First-principles data

When a (100) film of ordered Hf<sub>0.5</sub>Ti<sub>0.5</sub>C (~10 Å thick ({110} of the parent cubic lattice)) is calculated with r2SCAN meta-GGA, the DOS near E<sub>F</sub> (about ±0.2 eV) is 0.325 states/eV per atom.
When GaInMo<sub>2</sub>O<sub>8</sub> (#44) is calculated with DFT (PBEsol), the atomic volume is 11.3 Å^3/atom.
When the (11-20) surface plane of SnCd<sub>2</sub>S<sub>2</sub>Se (#156) (5.9 Å thick film) is calculated with SOGGA (remark: doubtful: it includes the strain energy of another functional's geometry), the surface energy γ is 0.63 J/m^2.
We ran r2SCAN meta-GGA on a neutral B-on-Ni antisite in NiIr<sub>2</sub>ScB (#123) (calculated in a cell of 30 atoms) and found that its DOS near E<sub>F</sub> (about ±0.4 eV) is 0.301 states/eV per atom.
When SnZnNa<sub>2</sub>Te<sub>4</sub> (#82) is calculated with r²SCAN+D3(BJ), the calculated maximum bandgap in the neighbourhood of the Fermi energy is 1.513 eV and the calculated energy gap between occupied and unoccupied states is 1.513 eV.
We ran DFT (PBEsol) on a neutral P vacancy (site 2 of 5) in Ga8P5As3 (R3m) (48-atom cell, from the pure elements) and found that its formation energy is 3.41 eV.
We ran DFT (PBEsol) on the (10-10) surface plane of TlLi<sub>2</sub>AsI<sub>6</sub> (#148) (8.3 Å thick film) and found that its surface energy γ is 0.14 J/m^2.
We ran r2SCAN meta-GGA on a neutral missing Pd atom in Pd<sub>4</sub>Pt<sub>2</sub>Y<sub>2</sub>B (#139) (36-atom supercell, elemental reference states) and found that its formation energy is 1.42 eV.
We ran BEEF-vdW on Zn3Se2Te (P31m) and found that its calculated energy band gap is 0.96 eV.
We ran PBEsol+D3 on the (110) surface plane of TlKSe<sub>3</sub> (#36) (18.0 Å thick film) (remark: doubtful: it includes the strain energy of another functional's geometry) and found that its surface energy γ is 0.36 J/m^2.
We ran LAK on Ni<sub>2</sub>RhSc<sub>3</sub>Ge<sub>3</sub> (#38) (remark: doubtful: it includes the strain energy of another functional's geometry) and found that its E<sub>f</sub> is -0.80 eV atom⁻¹.
When TaCo (Cmcm) is calculated with AM05, the DOS near E<sub>F</sub> (about ±0.4 eV) is 1.137 states/eV per atom.